compound & symmetry & case & measured & method & remark & result \\
\hline
β-copper(I) chloride & - & -3% strain applied along the [11$\bar{2}$0] axis & - & PBE & - & energy relative to the unstrained cell 1.732 meV/atom; uniaxial stress, positive in tension -0.841 GPa \\
monoclinic SnSiO$_{4}$ & No. 3 & fixed TiSiO$_{4}$ cell & - & PBE & - & electron effective mass 0.50 m_e \\
Mo3ReS8 & Pmm2, No. 25 & - & - & rVV10 & - & formation energy -0.82 eV/atom \\
cubic Cu$_{4}$ICl$_{3}$ & No. 215 & under biaxial strain of -3% in the (111) plane & - & optB88-vdW & - & electron effective mass 0.21 m_e \\
tetragonal PbSnTi$_{2}$O$_{6}$ & No. 123 & - & - & PBEsol & - & theoretical band gap 1.18 eV \\
monoclinic PbHgZn$_{2}$Te$_{4}$ & No. 8 & - & - & PET-OMat-S (machine-learned potential) & without LO-TO splitting & highest zone-center phonon 171 cm-1 \\
cubic zirconium silicate & No. 216 & - & ZrSiO4 (phase not stated): density = 4.7 g/cm³ & PBEsol & - & density 2.170 g/cm³; mean distance to the nearest neighbour 1.687 Å; lattice constant a 8.248 Å; mean distance from the Zr site to its 4 nearest neighbours 1.934 Å \\
monoclinic Ge$_{3}$SiO$_{8}$ & No. 12 & - & - & rigid-ion Morse (force field) & - & volume 9.1 Å³/atom \\
trigonal Y$_{2}$Bi$_{2}$AsCl & No. 156 & - & - & r2SCAN+D3(BJ) & - & density 6.557 g/cm³; mean distance to the nearest neighbour 2.960 Å; lattice constant a 3.977 Å; lattice constant c 26.12 Å; mean distance from the As site to its 6 nearest neighbours 2.861 Å \\
Si3Ge2C3 & Cmm2 & +1.5% biaxial strain in the (001) plane & - & GFN1-xTB (tight binding) & - & volume 14.5 Å³/atom \\
monoclinic Zr$_{2}$SbAs$_{3}$S$_{12}$ & No. 6 & - & - & HSE06@PBE & - & theoretical band gap 1.90 eV \\
trigonal In$_{2}$GaP$_{3}$ & No. 156 & +1.5% strain applied along the [0001] axis & - & HSE06@PBE & - & theoretical band gap 1.26 eV \\
tetragonal MgVPCl & No. 123 & under biaxial strain of -2.25% in the (001) plane & - & PBE & doubtful: differences from other cells or methods may come from unequal k-meshes, smearings or other settings & largest spin moment on one atom 2.372 μB \\
orthorhombic HfSnO$_{4}$ & No. 65 & +2% [010] uniaxial strain, lateral dimensions fixed & - & PBEsol & - & electron effective mass 0.32 m_e \\
orthorhombic TaWRu$_{2}$ & No. 47 & at a pressure of 5 GPa & - & PBEsol & - & longest distance from Ta to its first shell of neighbours 2.872 Å; change in volume -1.610 % \\
hexagonal Ga$_{2}$SeS & No. 187 & - & - & PBE+D3(BJ) & - & volume 23.0 Å³/atom \\